DFT results

PBEsol+DMFT predicts that MnAg2 (C2/m, No. 12) has a largest screened d-shell local moment in the paramagnetic phase of 3.791 μB and a maximum equal-time d-shell moment of 3.872 μB.
PET-MAD-S 1.6 (machine-learned potential) predicts that Ge4Si7C (P3m1, No. 156) ((0001) plane strained biaxially by -0.75%) has a strain energy E_s of 1.345 meV/atom and an average of the two in-plane principal stresses (tension taken as positive) of -1.508 GPa.
rMS-RPBEl gives ZnPbO3 (R32) a ΔE_f of -0.82 eV/atom.
PBEsol gives NdSb2O4Cl (P4/mmm, No. 123) a net magnetic moment μ of 0.37 μ_B/atom.
AM05 gives NiPt3Si8 (Pm-3m) (-1.2% biaxial strain in the (110) plane) a DOS near E_F (about ±0.4 eV) of 0.310 states/eV per atom and an average of the two in-plane principal stresses (tension taken as positive) of -1.462 GPa.
r2SCAN predicts that Ta3Mo5 (Imm2) (+2% biaxial strain in the (100) plane) has a distance from tantalum to the furthest atom in its first coordination sphere of 3.309 Å and an ε_⊥ (normal to the (100) plane) of -1.293 %.
PBEsol gives Cu3AuSn6 (R-3m) (-1% uniaxial strain along [0001]) a calculated band gap of 0.00 eV.
r2SCAN+D3(BJ) predicts that C2H6S2 (P2_12_12_1, No. 19) (strained +4.5% in shear between [100] and [010]) has a mean NN distance of 1.192 Å, a shortest C–neighbor distance in the first coordination shell of 1.087 Å and a distance from carbon to the furthest atom in its first coordination sphere of 1.092 Å.